| Crystal | System | Theory | Remark | Thermochemical threshold energy at 0 K [eV] |
|---|---|---|---|---|
| gas-phase dissociative electron attachment e⁻ + AlCl2(NEt2) → AlCl2 + NEt2⁻ | - | PBE0-D3(BJ)//ωB97X-D3(BJ) | not checked against measurements | 3.16 |
| electron-induced dipolar dissociation of gaseous Ta(SiCl3)Cl4 into Cl⁻ and rearranged Ta(SiCl3)Cl3⁺ | - | PBE0-D3(BJ)//ωB97X-D3(BJ) | not checked against measurements | 7.46 |
| the gas-phase dissociative ionization e⁻ + Rh(CO)(PF3) → Rh(PF3) + CO⁺ + 2 e⁻ | - | r2SCAN-D4//ωB97X-D3(BJ) | not checked against measurements | 15.75 |
| gas-phase dissociative electron attachment e⁻ + EtOH → CH3CHOH + H⁻ | parent molecule: ethanol | B2GP-PLYP-D3(BJ)//ωB97X-D3(BJ) | not checked against measurements | 3.40 |